First-principles data

| crystal | case | functional | remark | result |
|---|---|---|---|---|
| fluorinated monoclinic HfO2(001), with 7.6 bridging F per nm² | O atom (bonded to C) of intact adsorbed CO2, coverage 0.95 per nm² | r²SCAN+rVV10 | one of several forms of this termination; the surface is metastable, as it has a lower form | bond length O-C 1.15 Å; height above the adsorbate-free surface's top heavy atom 2.4 Å |
| bare (110)-oriented tungsten surface | O atom (bonded to C, and to W of the surface) of intact adsorbed W(CO)6, adsorbed at a surface density of 0.88 × 10¹⁴ per cm² | r²SCAN+rVV10 | partly dissociated, with a bond stretched by over 18%; at best metastable, as a reacted form is lower | bond length O-C 1.27 Å; bond length O-W (to the surface) 2.14 Å; height above the adsorbate-free surface's top heavy atom 2.2 Å |